Computed values

## Hf$_2$Zn$_2$Ga (P4/mbm, No. 127)
OFR2 results
density of states within about 0.2 eV of the Fermi energy: 0.444 states/eV per atom

## CaIr$_4$Si$_2$(001) surface (P4$_2$/mnm, No. 136), 5.7 Å thick layer
r²SCAN results
density of states within about 0.2 eV of the Fermi energy: 0.766 states/eV per atom

## Pd$_2$NiTe$_4$(110) surface (C2/m, No. 12), 7.6 Å thick layer
r²SCAN results
density of states within about 0.2 eV of the Fermi energy: 0.452 states/eV per atom

## Fe$_5$Rh, (100)-oriented film, ~13 Å thick
HSE results
density of states within about 0.2 eV of the Fermi energy: 0.314 states/eV per atom
spin polarization near the Fermi level: -31.44 %
maximum site-projected spin moment: 3.361 Bohr magnetons